Calculated properties

crystal	symmetry	functional	result
orthorhombic CrTeBr	Pmmn	r²SCAN+rVV10	bulk modulus 30 GPa
TiCo6Ge6	P6/mmm	r²SCAN+DMFT at 600 K with a fixed double counting	resistivity's change with a tenth of the assumed scattering rate 80 %
monoclinic Th2NiIr	P2_1/m	phonons alone in PBEsol, at 300 K	mean free path of electrons at 300 K 7.4 nm
Zr3InC4	Pm-3m	r²SCAN	product of λ and the phonons' mean square energy in r2SCAN, with any correction for spin-orbit coupling 452 meV²; logarithmic mean energy of the phonons that couple in r2SCAN, with any correction for spin-orbit coupling 31.4 meV; thermodynamic critical field at 0 K 0 mT